Calculated properties

monoclinic Mg2SbAsTe4Br2 [Cm] | r2SCAN | alloy formation enthalpy from the C2/m parent compounds MgSbTe2Br and MgAsTe2Br 2.145 meV atom⁻¹